DFT results

We ran r²SCAN+rVV10 on Pb5SnO8 (P2/m, monoclinic) and found that its bulk modulus B_0 is 46 GPa.

When tungsten oxytetrachloride (I4, tetragonal) is calculated with r²SCAN+U+rVV10, the bulk modulus B_0 is 16 GPa.